electron-impact ion-pair formation from gas-phase NiCl2(AsH3) giving NiCl(AsH3)⁺ and Cl⁻ was studied in ωB97M-V//ωB97X-D3(BJ) (remark: not checked against measurements), where its thermochemical threshold energy at 0 K equals 7.62 eV.